SevenNet-l3i5 (machine-learned potential) gives a (110)-oriented cubic AgYCs₂F₆ surface (#225) (6.6 Å film) a surface energy per unit area of 0.2 J/m².
SevenNet-0 (machine-learned potential) gives the (110) surface of MnFeB8 (P2/m) (5.0 Å film) a surface energy per unit area of 1.8 J/m².
PBE gives a (001)-oriented rock-salt InTe surface (9.4 Å film) a surface energy per unit area of 0.2 J/m².
PBEsol gives a (112̄0)-oriented trigonal ZrSiC₂ surface (#156) (8.2 Å film) (remark: doubtful: the cells may differ in a second way, such as a distortion that only some of them made, so their differences needn't come from the stated change) a surface energy per unit area of 1.3 J/m².
PBE predicts that a (110)-oriented rock-salt LaSe surface (#225) (10.6 Å film) (remark: doubtful: it includes the strain energy of another functional's geometry) has a surface energy per unit area of 0.8 J/m².
MACE-MPA-0+D3(BJ) (machine-learned potential) gives the (11-20) surface of HfTiSi2C4 (P3m1) (8.1 Å film) a surface energy per unit area of 1.6 J/m².
PET-MAD-S 1.6 (machine-learned potential) gives a (110)-oriented monoclinic AlBAs₂ surface (#12) (3.5 Å film) a surface energy per unit area of 0.8 J/m².
PBEsol predicts that a (110)-oriented cubic ReTe₂ surface (#205) (9.2 Å film) has a surface energy per unit area of 0.9 J/m².
PBEsol gives a (001)-oriented tetragonal CoFe₂O₃ surface (#139) (6.3 Å film) a surface energy per unit area of 0.7 J/m².
PBEsol predicts that a (112̄0)-oriented monoclinic Al₃Ga₂As₅ surface (#8) (8.0 Å film) has a surface energy per unit area of 0.8 J/m².
PBE predicts that the (0001) surface of hcp Ru (P63/mmc) (6.4 Å film) has a surface energy per unit area of 2.5 J/m².
PBE predicts that a (110)-oriented cubic CoMoSi surface (#216) (3.9 Å film) has a surface energy per unit area of 2.1 J/m².
revPBE predicts that a (110)-oriented B2 AuY surface (#221) (5.1 Å film) (remark: doubtful: it includes the strain energy of another functional's geometry) has a surface energy per unit area of 1.0 J/m².
PBEsol predicts that a (010)-oriented monoclinic Sn₄Cu₃Au surface (#12) (10.5 Å film) has a surface energy per unit area of 0.9 J/m².
r2SCAN gives a (001)-oriented cubic NiCo surface (#227) (6.9 Å film) (remark: doubtful: it includes the strain energy of another functional's geometry) a surface energy per unit area of 2.5 J/m².
PBEsol gives the (11-20) surface of AlBN2 (R3m) (5.7 Å film) (remark: doubtful: the cells may differ in a second way, such as a distortion that only some of them made, so their differences needn't come from the stated change) a surface energy per unit area of 0.9 J/m².